Calculated properties

We ran DFT-r2SCAN on orthorhombic GeSi15 (#38) (+0.5% (010) biaxial strain) and found that its calculated band gap is 0.75 eV.